Simulation summary

Y3ThIrI5 (Cm) was studied in r2SCAN+rVV10, where its formation energy from the elements equals -1.3 eV atom⁻¹.
SrSiN2 (P21/c) was studied in DFT-r2SCAN, where its ρ_calc equals 4.33 g/cm^3, its energy above the convex hull of competing phases equals -90 meV per atom and its cohesive energy equals 5.40 eV atom⁻¹.